Computed values

DFT-r2SCAN predicts that Ca6N3IBr2 in P-3m1 has a volume of 21.1 Å^3/atom. Boltzmann equation in r²SCAN predicts that PbCaTe₂ in P4/mmm has a proportion of κL due to wave-like phonon tunnelling at 300 K (Boltzmann equation, r2SCAN) of 4.44 %, a lattice thermal conductivity anisotropy ratio κ_max/κ_min at 300 K (BTE, r2SCAN) of 1.09, a worst-direction phonon thermal conductivity kph at 300 K (Boltzmann transport, r2SCAN) of 2.22 W m-1 K-1, a mode-averaged phonon linewidth normalized by frequency at 300 K with the r2SCAN meta-GGA of 4.0 % and an orientationally averaged κ_lat at 300 K from r2SCAN of 2.28 W m-1 K-1. r²SCANh predicts that Sb2O3 in Pccn has a high-frequency dielectric constant of 4.54, a frequency of the lowest Γ-point optical mode of 12 1/cm and a highest phonon frequency at Γ with the non-analytical term correction of 740 1/cm. DFT-r2SCAN gives Sc₄GeTe₄ in C2/m a modulus of rigidity of 34 GPa and a Young modulus of 83 GPa. Boltzmann equation in the hybrid HSE06, with In's mass set to 175 predicts that indium gallium zinc oxide (ZnInGaO₄) in R3m (temperature: 300, grain: 20, mass of: In, mass: 175.0) has an average lattice thermal conductivity at 300 K from the Boltzmann transport equation (HSE06, mass of one element changed) of 20.46 W m-1 K-1, a lattice thermal conductivity along the most conductive direction at 300 K from the Boltzmann transport equation (HSE06, atomic mass of one element changed) of 22.38 W m-1 K-1, a smallest eigenvalue of κ_lat (HSE06, phonon BTE, T = 300 K, one element's mass altered) of 16.62 W m-1 K-1, a κL,max/κL,min at 300 K (HSE06 phonon BTE, mass of one element altered) of 1.35, an average isotopically pure lattice thermal conductivity at 300 K (BTE, HSE06, atomic mass of one element changed) of 20.77 W m-1 K-1 and a mean relative phonon linewidth at 300 K (BTE, HSE06, one element's mass changed) of 1.41 %. r²SCANh gives ZnLa₂O₄ in Cmce a ΔEf of -3.07 eV per atom. DFT-r2SCAN gives CdGeN2 in Pna21 a ΔEf of -0.11 eV per atom. DFT-r2SCAN gives a (001)-oriented surface of MoZrSi in Pnma an E_vac − EF of 4.09 eV. Boltzmann equation in r²SCAN, with Ag's mass set to 63.5 predicts that InZn₂AgTe₄ in I-42m (temperature: 300, mass of: Ag, mass: 63.5) has a coherence fraction κC/(κP + κC) at 300 K from r2SCAN BTE calculations with one element's mass modified of 2.00 %, a Γ_4ph/Γ_total of heat-carrying phonons at 300 K (r2SCAN, BTE, mass of one element changed) of 23.0 %, a mean free path Λ50 at which the normalized cumulative κ_lat reaches 0.5 (r²SCAN BTE, one element's mass modified, T = 300 K) of 115.3 nm, a lattice thermal conductivity along the a axis at 300 K from the Boltzmann transport equation in r2SCAN with the atomic mass of one element changed of 5.13 W m-1 K-1, a phonon thermal conductivity along the b axis at T = 300 K from r²SCAN Boltzmann transport calculations with the mass of one atomic species modified of 5.13 W m-1 K-1 and a c-axis lattice thermal conductivity at 300 K from the Boltzmann transport equation in r2SCAN with the atomic mass of one element altered of 4.86 W m-1 K-1. ensemble Monte Carlo (on r²SCAN's valleys corrected by HSE06) predicts that Ag2GeTeS2 in Cc (bands: hse06, direction: fastest, kelvin: 300, field: 100, length: 50) has an electron v_avg from x = 0 to 50 nm under an applied field of 100 kV/cm of 2.46 10⁷ cm/s and a Monte Carlo electron mobility along the field of 1100 cm² V⁻¹ s⁻¹. DFT-r2SCAN gives Lu₃BO₆ in Cmc2₁ a κL along the highest-κ direction at 300 K (r2SCAN, BTE) of 7.85 W m-1 K-1. DFT-r2SCAN predicts that a (001)-oriented surface of α-magnesium silver antimonide has an ionisation energy of 4.42 eV. DFT-r2SCAN predicts that Cu₃Sc₂ in I4/mmm has a modulus of rigidity of 41 GPa and a Young modulus of 109 GPa. AMSET without the carriers' screening of phonons (r²SCAN's bands fitted to HSE06's, with spin-orbit coupling) gives CdAg₂GeS₄ in Pna2₁ a POP share of the total electron scattering rate at 600 K (pure crystal) of 93 %, an n-type power factor anisotropy at 600 K (AMSET, best-axis peak over worst-axis value at the same doping) of 1.1, an AMSET power factor at 600 K and optimal electron doping along the most favourable axis of 4.0 μW/(cm K²), an electrical conductivity at an electron concentration of 10¹⁹ cm⁻³ and 600 K (AMSET) of 101 S/cm and an AMSET-calculated mobility at 600 K for an electron concentration of 10¹⁹ cm⁻³ of 63 cm² V⁻¹ s⁻¹. r²SCAN+rVV10 gives PtLaBa₂ in P4/nmm (remark: the magnetic order is undecided) a maximum on-site magnetic moment of 0.07 Bohr magnetons, a magnetization of 0.01 T and a spin polarization ratio at the Fermi energy (absolute value) of 16 %. AMSET without the carriers' screening of phonons (r²SCAN's bands fitted to HSE06's, with spin-orbit coupling) predicts that LaHBr₂ in P6₃/mmc has a POP share of the total electron scattering rate at 600 K (pure crystal) of 100 %, an n-type power factor anisotropy at 600 K (AMSET, best-axis peak over worst-axis value at the same doping) of 8.5, an AMSET power factor at 600 K and optimal electron doping along the most favourable axis of 4.0 μW/(cm K²), an electrical conductivity at an electron concentration of 10¹⁹ cm⁻³ and 600 K (AMSET) of 6 S/cm and an AMSET-calculated mobility at 600 K for an electron concentration of 10¹⁹ cm⁻³ of 4 cm² V⁻¹ s⁻¹. r²SCAN, with independent particles predicts that PdCuO₂ in Pmmm has a thin-film extinction coefficient (k) at λ = 365 nm of 1.02 and a film n at 365 nm of 2.38. DFT-r2SCAN predicts that Ti₈CN₇ in Fm-3m has a volumetric mass density of 5.36 g/cm³, an energy above the convex hull of competing phases of 1 meV/atom, a cohesion energy of 6.75 eV per atom and a DOS(EF) of 0.38 per eV per atom. derived from AMSET without the carriers' screening of phonons (r²SCAN's bands fitted to HSE06's, with spin-orbit coupling), and from the phonons' Boltzmann equation (r²SCAN) gives MgZn3Se4 in I-42m a peak p-type ZT at 900 K with the lattice thermal conductivity scaled from 300 K of 0.274. DFT-r2SCAN predicts that a (100)-oriented surface of Mg₂Ge₂SbP₃ in C2 has a surface energy of 0.72 J m⁻². r²SCAN, with independent particles predicts that SnPd in P6₃/mmc has a thin-film extinction coefficient (k) at λ = 248 nm of 2.04 and a film n at 248 nm of 1.50. G0W0@HSE06 (with r²SCAN's spin-orbit coupling added) gives anti-K2NiF4-type Bi₂Ca₄O (start: HSE06) a minimum direct G0W0 band gap with spin-orbit coupling (HSE06 starting point) of 1.78 eV and a smallest vertical gap relative to the band gap Eg, both from HSE06-based G₀W₀ with spin-orbit effects included of 0.26 eV. r²SCAN+rVV10 predicts that Ga₂Mg₃Se₆ in R3 has a volumetric mass density of 3.98 g/cm³, an energy above the convex hull of competing phases of 52 meV/atom and a cohesion energy of 3.58 eV per atom. Boltzmann equation in r²SCAN predicts that Ca2OSe in Pmmn has an off-diagonal share of κ_lat at 300 K with the r2SCAN meta-GGA of 3.57 %, a lattice thermal conductivity anisotropy ratio κ_max/κ_min at 300 K (BTE, r2SCAN) of 2.01, a worst-direction phonon thermal conductivity kph at 300 K (Boltzmann transport, r2SCAN) of 4.10 W m-1 K-1, a mode-averaged phonon linewidth normalized by frequency at 300 K with the r2SCAN meta-GGA of 1.5 % and a direction-averaged lattice contribution to the thermal conductivity at 300 K from Boltzmann transport theory at the r2SCAN level of 5.90 W m-1 K-1. DFT-r2SCAN gives Ga₂SiSe in I-42d an aa component of the lattice thermal conductivity tensor at 300 K (BTE with r2SCAN force constants) of 11.82 W m-1 K-1, a BTE-calculated b-direction phonon thermal conductivity κph at 300 K in r2SCAN of 11.82 W m-1 K-1, a κL,c(300 K) from DFT (r2SCAN) + phonon BTE of 10.74 W m-1 K-1, a phonon mean free path at 50% cumulative lattice thermal conductivity at 300 K (BTE, r2SCAN) of 114.2 nm, an average LTC at 300 K excluding isotope scattering, from r2SCAN Boltzmann transport calculations of 11.74 W m-1 K-1 and a relative weight of four-phonon processes in the scattering of heat-conducting phonons at 300 K (r2SCAN Boltzmann transport) of 9.1 %. DFT-r2SCAN predicts that Hg3Tl3S in P21/m has a ΔEf of -0.17 eV per atom. r²SCAN+U gives Ni₄B₂S₆O₂₅ in P-3 (remark: without scattering by spins) a BTE-calculated LTC along the a axis at 300 K using r2SCAN+U of 4.19 W m-1 K-1, a lattice thermal conductivity along the b axis at 300 K (BTE, r2SCAN+U) of 4.19 W m-1 K-1, a c-axis lattice thermal conductivity at 300 K from the Boltzmann transport equation with r2SCAN+U of 4.20 W m-1 K-1, a lattice thermal conductivity along the most conductive direction at 300 K (BTE, r2SCAN+U) of 4.20 W m-1 K-1 and an orientation-averaged κph at 300 K with all elements monoisotopic (Boltzmann transport, r2SCAN with a Hubbard U correction) of 4.21 W m-1 K-1. DFT-r2SCAN predicts that a (10-14)-oriented surface of PrBa₂SbO₆ in R-3 has a surface energy of 1.10 J m⁻². r²SCAN+rVV10 gives Cu₂NaO₂ in Pnma a volumetric mass density of 5.24 g/cm³, an energy above the convex hull of competing phases of -41 meV/atom and a cohesion energy of 4.04 eV per atom. TASK predicts that ordered Mg₀.₇₅Cd₀.₂₅Se in P-43m has a calculated smallest vertical gap minus fundamental gap at the TASK level of 0.00 eV. DFT-r2SCAN predicts that AlNb₄C₂ in P6₃/mmc (wavelength: 633, thickness: 10) has a color coordinate b* of 3, a chroma C* of 3, a total solar absorptance of a smooth, flat surface of 46 %, a visible light transmittance of a film 10 nm thick of 21 %, a width of the photon-energy range with indefinite permittivity of 0.00 eV and a difference in %R between polarizations (λ = 633 nm) of 5 points. DFT-PBEsol gives Hf₅Si₃ in P6₃/mcm a volumetric mass density of 11.26 g/cm³, an energy above the convex hull of competing phases of 34 meV/atom and a DOS(EF) of 0.38 per eV per atom. In the lab, it shows a density of 10.83 g/cm³ (Mn5Si3 type).